Task: estimate the rev-vdW-DF2 result for dissociation of adsorbed O$_2$ into 2 adsorbed O on Ru(10$\bar{1}$5) precovered with 1.2 2,3-dimethylbutadiene per nm² (1.69 nm² cell, dmbd: 2,3-dimethylbutadiene).
Answer: O-O distance in the transition state (breaking bond) 1.54 Å, magnitude of the transition state's imaginary frequency (rigid slab) 408 cm-1, net Bader charge on the adsorbate in the transition state -0.91 e and zero-point correction to the forward barrier -0.03 eV